Calculated properties

Crystal & Space group & Functional & Reciprocal of the direction-averaged inverse hole effective mass [m_0] & G_VRH [GPa] & Young's modulus (Voigt–Reuss–Hill average) [GPa] & Maximum site-projected spin moment [μ_B] \\
\hline
MnZnCl4 & C2/m & rVV10 & 1.550 & 12.16 & 31.76 & 4.351 \\